Simulation summary

## non-crystalline InGaZnO4 formed by cooling at 270 kelvin per picosecond, O atom (bonded to 2 In, 1 Ga and 1 Zn; 2.79 Å from the defect) at an O vacancy holding two H (charge +2; as one H on metal and a hydroxyl; the missing O was bonded to 2 In and 2 Zn; nearest metals Zn at 1.7 Å, Zn at 1.9 Å, In at 2.9 Å, In at 3.4 Å and Ga at 3.5 Å)
LAK on r²SCAN geometries results
remark: such values missed their lab check; a learned potential made the glass; includes a lasting rearrangement of the glass
¹⁷O C_Q: 1.92 MHz